tetragonal NiLaN in P42/mmc; MACE-MPA-0 (machine-learned potential); single-crystal elastic constant C44: 26.55 GPa; Poisson's ratio (Hill): 0.346; polycrystalline longitudinal elastic wave velocity v_l: 4.783 km/s; isotropic aggregate V_S: 2.323 km/s; Θ_D (elastic): 304.4 K
NaBaAgGeSe4 in I-4; HISS; conduction-band effective mass: 0.48 m0
orthorhombic Zn3CaMgTe5 in Imm2; r²SCAN+D3(BJ) (remark: doubtful: it includes the strain energy of another functional's geometry); E_form: -0.81 eV per atom
triclinic AlGaCdSTeSe2 in P1; TM; conduction-band effective mass: 0.21 m0
Ti2CoIr3 in R-3m; r2SCAN (remark: doubtful: the cells may be in different spin or electronic states, so their differences needn't come from the stated change; without LO-TO splitting); top zone-centre optical mode: 333 1/cm
tetragonal ordered Ta0.5Nb0.5Ni2Al3 in I4/mmm; r2SCAN; mass density: 6.971 g/cm^3; mean nearest-neighbour (NN) spacing: 2.532 Å; a: 4.040 Å; cell length c: 19.57 Å; mean bond length between the Ni site and its 8 nearest neighbours: 2.475 Å
orthorhombic W3Ta2Nb in Amm2; PBEsol; intrinsic resistivity at 300 K: 6.7 μΩ cm
MgCdGe2As4 in I-4, +1% uniaxial strain along [100]; PBEsol; wavenumber of the lowest-lying optical phonon at the Brillouin zone centre (negative if imaginary): 50.03 1/cm
rhombohedral ordered HgSe0.4Te0.6 in R3m; MACE-MPA-0+D3(BJ) (machine-learned potential); Hill shear modulus: 12.28 GPa; E_VRH: 33.43 GPa; single-crystal elastic constant C11: 63.67 GPa; single-crystal elastic constant C12: 33.16 GPa; single-crystal elastic constant C13: 26.50 GPa; single-crystal elastic constant C33: 62.14 GPa
orthorhombic AlMoW2 in Ama2; r2SCAN; intrinsic resistivity at 300 K: 24.1 μΩ cm
rhombohedral Al5Ga2P4As3 in R3m; LDA; calculated E_g: 1.17 eV
rhombohedral ordered Sn2Ge1.5Si0.5Pb in R3m; HSE06; near-Fermi-level density of states (DOS, window half-width ≈ 0.4 eV): 0.112 states/eV per atom